crystal; case; method; remark; result
ruthenium acetylacetonate Ru(acac)3 on ruthenium (10-15) precovered with silicon at 5.9 atoms/nm²; 1.69 nm² cell, acac: acetylacetonate; optB88-vdW//rev-vdW-DF2; "the same calculation in rev-vdW-DF2 missed its lab check on clean surfaces; the clean surface was searched harder than the layer; it binds differently on the clean surface"; change in adsorption energy relative to the clean surface (positive = weaker binding) 3.63 eV
diamond cubic silicon; complex formed by substitutional Sn and substitutional S, charge +1, spin 1/2, about C3v symmetry, nucleus: S with 3 Si at 2.41 to 2.42 Å and 1 Sn at 2.65 Å, part of the defect, 2.41 Å from the atom with the most spin; HSE06 hybrid DFT; "probably depends on the cell's size; the isotropic part lacks core polarization"; "³³S principal hyperfine coupling constant of smallest magnitude 303 MHz; principal component of A(³³S) with the second-largest magnitude 303 MHz; ³³S A-tensor eigenvalue with the largest absolute value 307 MHz"